compound  case  functional  remark  smallest-magnitude principal value of the ²⁷Al hyperfine tensor [MHz]  intermediate-magnitude principal value of the ²⁷Al hyperfine tensor [MHz]  largest-magnitude principal component of A(²⁷Al) [MHz]
wurtzite aluminium nitride  Li$_{\mathrm{Al}}$-B$_{\mathrm{Al}}$ pair, charge 0, spin 1, about C1 symmetry, nucleus: Al with 4 N at 1.87 to 1.91 Å, 4.57 Å from the atom with the most spin  hybrid DFT (HSE06)  the isotropic part lacks core polarization  -11.9  -13.2  -13.6